NbRh [Pmma], Co substituting for Rh (site 2 of 2), 1 in 12 by r²SCAN => unit-cell parameter a 13.62 angstrom, unit-cell edge length b 2.838 angstrom, unit cell dimension c 4.815 angstrom, change in average atomic volume -0.851 %
La5PSe4 [I4/mmm], neutral P interstitial, 30-atom cell, from the pure elements by PET-OMat-S (machine-learned potential) => defect formation energy 1.48 eV
tetragonal intermetallic La2ScPt2 [P4/mbm], Co_Pt defect, 1 in every 12 substituted by PBEsol => DOS within ~0.4 eV of EF 1.004 states/eV per atom
Pt5AgSi [P4/mmm], As substituting for Si, 1 in 4 by optB88-vdW (remark: doubtful: it includes the strain energy of another functional's geometry) => substitution energy E_sub 1.56 eV
Be2Cd2SnPb3As8 [C2] by PBEsol => mean atomic volume 25.8 A^3/atom
O′3-type Co2Na3O6Sb, (010)-oriented surface, 4.5 Å thick layer by r²SCAN+rVV10 => net spin moment 0.50 Bohr magnetons per atom
rhombohedral Cu3NbS3Se [R3m], Mg_Cu defect, 1 in every 12 substituted by PBEsol (remark: doubtful: the moment doesn't fit the electron count, so bands are partly filled on this k-mesh) => total magnetic moment per cell 0.552 μB, maximum spin magnetic moment on a single atom 0.118 μB
rhombohedral gallium aluminum antimonide (GaAlSb2) [R3m], neutral Cu_i defect, 32-site supercell, all Δμ = 0 relative to the elemental phases by r²SCAN+SOC (remark: doubtful: it includes the strain energy of another functional's geometry) => defect formation energy 1.73 eV
Sr2SiO4 [Fddd] by r²SCAN => E_form -3.28 eV atom⁻¹ [lab value: Sr2SiO4 (phase not stated): formation enthalpy = -2304.5 kJ/mol (298 K)]
trigonal hafnium platinum aluminum germanide (Hf3PtAl3Ge2) [P31m] by PBEsol => DOS within ~0.4 eV of EF 0.620 states/eV per atom
In2Rh3S2 shandite by HSE06 => DOS within ~0.4 eV of EF 0.305 states/eV per atom, G_VRH 57.19 GPa, VRH Young's modulus 146.7 GPa, elastic stiffness constant C11 216.7 GPa, elastic stiffness constant C12 77.87 GPa, elastic stiffness constant C13 64.57 GPa
orthorhombic intermetallic La2Ni2Zn [Immm], (100)-oriented surface, 4.3 Å thick layer by PBEsol => specific surface energy 1.06 J m⁻²
orthorhombic lead tin telluride (PbSn3Te4) [Cmmm], In_Sn defect (site 1 of 2), 1 in every 12 substituted by PBEsol => calculated ε(lowest unoccupied) − ε(highest occupied) 0.000 eV
η-Fe5Si3, Pd_Si defect, 8.33% Pd substitution by r²SCAN => DOS within ~0.4 eV of EF 0.650 states/eV per atom, electron spin polarization in an energy window around EF -56.78 %, total magnetic moment per cell 39.65 μB, maximum spin magnetic moment on a single atom 2.705 μB
monoclinic Ge4SeTe3 [P2/c], (110)-oriented surface, 10.4 Å thick layer by HSEsol (remark: doubtful: the cells may differ in a second way, such as a distortion that only some of them made, so their differences needn't come from the stated change) => calculated minimum direct energy gap 1.265 eV
triclinic Al2In5NP6 [P1], C_P defect (site 3 of 6), 1 in every 12 substituted by PET-MAD-S 1.6 (machine-learned potential) => substitution energy E_sub 2.54 eV